Simulation summary

Q: What does r²SCAN give for the Sc-Ni-Al compound ScNiAl3 [#11]?
A: The ε′(633 nm) is -1.3 and the imaginary dielectric function ε2(633 nm) is 21.